amorphous HfO2 surface with an OH density of 6.7 nm⁻², reaction Hf(NMe2)4 → HfC8H24N4(H)* (in which the surface's O-H bond parts, with what it took from the surface in brackets; Hf(NMe2)4 = tetrakis(dimethylamido)hafnium) at a full inhibitor layer of butanoic acid (bound by nPrCOOH + OH* → C4H7O2* + H2O; 5.0 per nm²), 1.19 nm² supercell by HSE06-D3(BJ)//r2SCAN+rVV10 (remark: not checked against measurements; a higher saddle may lie on the way; a surface atom is drawn up, over an unknown barrier; an unconfirmed saddle; one patch of a glass that a learned potential made) → saddle-point energy relative to the isolated reactants 2.75 eV, reaction barrier from the adsorbed state 3.47 eV
bare W(110) surface, reaction SiH2(NEt2)2 → SiH2(NEt2)* + NEt2* (SiH2(NEt2)2 = bis(diethylamino)silane) at a full inhibitor layer of aniline (bound by aniline → C6H6N* + ½ H2; 2.7 per nm²), 10 Pa gas pressure, 1.48 nm² cell by transition-state theory on optB88-vdW//r2SCAN+rVV10 (remark: not checked against measurements; the inhibitors move aside, over an unknown barrier; the product can fall back, so it assumes a further step that takes 1 s; with estimated vibrations) → log10 of the site-normalized net reaction rate in s⁻¹ at 150 °C, with competing channels neglected -31.5, log10 of the site-normalized net reaction rate in s⁻¹ at 250 °C, with competing channels neglected -28.7, log10 of the site-normalized net reaction rate in s⁻¹ at 350 °C, with competing channels neglected -26.8
pristine (100) surface of TiN, RuO4 adsorbed on a full inhibitor layer of hexanethiol (bound by HexSH → C6H13S* + ½ H2; 5.6 per nm²), 1.78 nm² supercell by r2SCAN+rVV10 → smallest separation between an O atom of the molecule and an H atom of an inhibitor 2.34 Å, precursor Ru height above the top non-hydrogen atom of the undisturbed layer 2.1 Å, net Bader charge on the adsorbed molecule -0.36 e
bare Ru(0001), reaction Ru(tmm)(CO)3 → Ru(tmm)(CO)2* + CO* (Ru(tmm)(CO)3 = tricarbonyl(trimethylenemethane)ruthenium) at a full inhibitor layer of (3-aminopropyl)triethoxysilane (bound by APTES → SiC9H22NO3* + ½ H2; 1.3 per nm²), less one molecule per cell,, 1.57 nm² cell by r2SCAN+rVV10 (remark: not checked against measurements) → reaction energy from the separated reactants to the adsorbed products -4.17 eV
amorphous SiO2 surface with an OH density of 4.1 nm⁻², reaction O-H* + Si(NCO)4 → O-Si(NCO)3* + HNCO at a full inhibitor layer of (dimethylamino)trimethylsilane (bound by SiMe3(NMe2) + H* → SiC3H9* + C2H7N; 2.8 per nm²), 10 Pa gas pressure, 1.45 nm² cell by transition-state theory on optB88-vdW//r2SCAN+rVV10 (remark: not checked against measurements; one patch of a glass that a learned potential made; the slab has a lower form; with estimated vibrations) → log10 of the site-normalized net reaction rate in s⁻¹ at 150 °C, with competing channels neglected -23.6, log10 of the site-normalized net reaction rate in s⁻¹ at 250 °C, with competing channels neglected -19.8, log10 of the site-normalized net reaction rate in s⁻¹ at 350 °C, with competing channels neglected -17.2
bare Cu(111) surface, reaction C6H9* + H2 → BuCCH + H* at a full inhibitor layer of 1-hexyne (bound by BuCCH → C6H9* + ½ H2; 6.1 per nm²), 10 Pa gas pressure, 1.48 nm² cell by transition-state theory on optB88-vdW//r2SCAN+rVV10 (remark: r2SCAN+rVV10 missed its lab check on layers' densities and losses) → E_A (Arrhenius) for volatile product desorption at 250 °C 1.53 eV, decadic logarithm of the rate constant for release of the gaseous product from the surface in s⁻¹ at 250 °C 5.2
O-precovered Mo(110) (θ = 0.5 ML, threefold hollows, 2×1 structure), reaction MoO2Cl2 → MoOCl2* + O* at a full inhibitor layer of butanethiol (bound by BuSH → C4H9S* + ½ H2; 5.0 per nm²), less one molecule per cell,, 1.82 nm² supercell by rev-vdW-DF2//r2SCAN+rVV10 (remark: not checked against measurements; from a constrained structure, not a true saddle; the inhibitors move aside, over an unknown barrier; the reference layer relaxed to a lower form; the top may be a constrained point on the way into the layer) → saddle-point energy relative to the isolated reactants 0.21 eV, E_TS(inhibited) − E_TS(uninhibited), each at its best site 2.05 eV